B3LYP-D4/C-PCM with 12 explicit outer waters predicts that [As(H₂SiO₄)(OH)₂]⁻(aq) (trigonal pyramidal, singlet, ligand bound by 1 O, protonated at O ×2; ligand, in any protonation state: silicate) has a mean bond length from As to the ligand's O of 1.824 Å, a mean bond length from As to hydroxide of 1.815 Å, a number of hydrogen bonds donated to the outer waters of 3 and a number of hydrogen bonds accepted from the outer waters of 7.